DFT results

We ran DFT-PBEsol on body-centered cubic Ir (remark: doubtful) and found that its N(E) within ~0.2 eV of E_F is 1.763 states/eV per atom.